At the vdW-DF level, Be6ZnCdO8 (Imm2) shows a formation energy of -2.30 eV atom⁻¹.

According to MACE-MPA-0+D3(BJ) (machine-learned potential), FeSi-type cobalt monosilicide(0 0 1) (13.2 Å film) has a surface formation energy of 2.85 J/m².

According to DFT-PBE, ordered Mg0.75Zn0.25O(1 1 0) (P4/mmm, tetragonal) (6.3 Å film) (remark: doubtful: it includes the strain energy of another functional's geometry) has a surface formation energy of 0.90 J/m².

According to vdW-DF-cx, a sheet of HfSTe (P3m1) (4 layers) has a DOS within ~0.2 eV of E_F of 0.222 states/eV per atom.

According to PBE0, antimony sulfide (Sb2S3) (Pnma, orthorhombic) has a theoretical band gap of 2.45 eV. When it is measured, the band gap is 1.7 eV (antimonite).

According to DFT-PBE, Sr substituting for La in LaNbO4 (I41/a) (1 in 4) has a substitution energy E_sub of 3.87 eV.

At the PET-OMAD-S (machine-learned potential) level, ordered MgGe0.5Sn0.5N2 (Pc, monoclinic) shows a volume of 12.9 Å3/atom.

At the PET-OMAD-S+D3(BJ) (machine-learned potential) level, Cs5AgSeS2 (Cm, monoclinic) shows a formation energy of -0.95 eV atom⁻¹.

At the DFT-PBE level, the (010) surface of Ga2Al3As3Sb2 (Cm) (4.2 Å film) shows an ionisation energy of 5.28 eV.

According to DFT-PBEsol, In_Hf in ordered Zr0.5Hf0.5O2 (P-4m2, tetragonal) (1 in 4) (remark: doubtful) has a substitution energy E_sub of 8.25 eV.

According to DFT-PBEsol, neutral v_Al in Ru-Cu-Al compound RuCuAl4 (P4/mmm, tetragonal) (24-atom cell, from the pure elements) has a formation enthalpy of 1.62 eV.

At the DFT-PBEsol level, a neutral Y vacancy in YSc (P-6m2) (under -2.4% of biaxial strain in the (0001) plane, 36-atom cell) shows a DOS within ~0.4 eV of E_F of 1.721 states/eV per atom.

According to vdW-DF, S_Cl in potassium tetrachloroplatinate(II) (K2PtCl4) (P4/mmm, tetragonal) (1 in 16) has a total spin moment per cell of 1 Bohr magnetons and a maximum site-projected spin moment of 0.590 Bohr magnetons.

At the DFT-PBEsol level, D1a WNi4(1 1 0) (4.0 Å film) shows a workfunction of 4.69 eV.

At the SevenNet-0 (machine-learned potential) level, neutral In_Al in magnesium indium aluminum oxide MgInAlO4 (R3m, rhombohedral) (28-atom cell, from the pure elements) shows a formation enthalpy of 4.11 eV.

At the HSEsol level, a vanadium substitutional on Hf (site 2 of 2) in ordered Hf0.75Zr0.25O2 (Amm2, orthorhombic) (1 in 6) (remark: doubtful) shows a theoretical largest gap near E_F of 2.672 eV.